Computed values

Q: What does DFT-PBEsol give for a (101) film of Ni-Fe compound NiFe (thickness ≈ 8 Å)?
A: The total magnetic moment per atom is 1.7 μB per atom.

Q: What does PBE+D3(BJ) give for a sheet of manganese gallium aluminum selenide MnGaAlSe4 (R3m) (2-layer)?
A: The total magnetic moment per atom is 0.6 μB per atom.

Task: estimate the DFT-PBEsol result for MnP (Pnma).
Answer: total magnetic moment per atom 0.6 μB per atom
Measurements on it find a saturation moment per atom of 0.65 μB (single crystal, 0 K).

Task: estimate the DFT-PBE result for the Fe-Pt-Ni compound FePtNi2 (P-6m2).
Answer: total magnetic moment per atom 1.1 μB per atom

Q: What does DFT-HSE06 give for cubic perovskite potassium manganese fluoride?
A: The total magnetic moment per atom is 1.0 μB per atom.

Q: What does DFT-PBEsol give for the (010) surface of FeNiB2 (Amm2) (5.7 Å film)?
A: The total magnetic moment per atom is 0.2 μB per atom.

Q: What does DFT (LDA) give for a sheet of CrPCl (P3m1) (1 ML)?
A: The total magnetic moment per atom is 0.7 μB per atom.

Q: What does DFT (LDA) give for the (111) surface of L12 Ni3Fe (Pm-3m) (4.1 Å film)?
A: The total magnetic moment per atom is 1.2 μB per atom.

Q: What does DFT-PBE give for the Fe-Co-Ni-Al compound FeCoNiAl (P4mm)?
A: The total magnetic moment per atom is 1.1 μB per atom.

Q: What does DFT (LDA) give for the (110) surface of Fe2CoPd (P4/mmm) (3.8 Å film)?
A: The total magnetic moment per atom is 2.0 μB per atom.

Task: estimate the DFT-PBE result for fcc nickel.
Answer: total magnetic moment per atom 0.6 μB per atom
When it is measured, the saturation moment per atom is 0.6 μB (fcc).

Task: estimate the DFT-PBEsol result for a (110) film of Mn-Co-Pt-Ni compound MnCoPtNi (thickness ≈ 8 Å, indices referred to the ordered cell, W substituted for the outermost Mn).
Answer: total magnetic moment per atom 0.8 μB per atom

Q: What does DFT-PBE give for the (0001) surface plane of Fe-Co compound Fe4Co (R-3m) (8.2 Å slab)?
A: The total magnetic moment per atom is 2.5 μB per atom.

Task: estimate the DFT-PBEsol result for Fe4Co6MnPdNi4 (Fmmm).
Answer: total magnetic moment per atom 1.6 μB per atom

Task: estimate the DFT-r2SCAN result for the (0001) surface plane of magnesium copper oxide MgCuO3 (R-3) (4.6 Å slab).
Answer: total magnetic moment per atom 0.2 μB per atom

Q: What does DFT-PBEsol give for the Fe-Ni compound Fe3Ni5 (P2/m)?
A: The total magnetic moment per atom is 1.3 μB per atom.